Computed values

Bi4O5Br2 (space group #4) | r²SCAN shifted to the HSE06 gap + spin-orbit coupling | energy at which direct absorption first reaches 1 per micrometre 3.50 eV | calculated energy difference ΔE (absorption onset minus band gap) 0.22 eV | energy at which direct absorption first reaches 10 per micrometre 3.81 eV | α_dir(589 nm) 0.00 per μm | ideal solar cell efficiency η (thickness L = 0.5 μm, direct absorption) 1.3 %